Compound	Symmetry	Method	Ratio of absorption cross-section to particle volume for a small sphere suspended in water at wavelengths of 400 to 700 nm [μm²/μm³]	Ratio of absorption cross-section to particle volume for a small sphere suspended in water at wavelengths of 700 to 1350 nm [μm²/μm³]
SrIr2SiAs	I4mm	DFT (r2SCAN)	17	5.4
Ni1 Si1 V6	Pm-3	DFT (r2SCAN)	11	2.5
YBiTe	P4/nmm	r²SCAN+rVV10	16	7.9
Cu4 Sn2 Sr1	I4/mcm	DFT (r2SCAN)	15	7.8